DFT results

1. stage-2 LiC12, 2D sheet, 2 layers: PBE+D3(BJ) work function φ 3.29 eV
2. rhombohedral PdFeSi4 in R-3m, neutral iron monovacancy (V_Fe), 24-atom cell: PBEsol density of electronic states g(E) within roughly 0.4 eV on either side of the Fermi level 0.417 states/eV per atom
3. orthorhombic ordered Hf0.5Zr0.5O2(010) slab in Pmmn, 3.6 Å film: HSE06@PBE E_vac − E_CBM 1.76 eV
4. hexagonal InPtLu in P-62m: PBE density of electronic states g(E) within roughly 0.4 eV on either side of the Fermi level 0.569 states/eV per atom